Simulation summary

Crystal & Space group & Method & E$_{form}$ [eV/atom] \\
\hline
Li3MoO3F3 & R3 & r2SCAN & -2.76 \\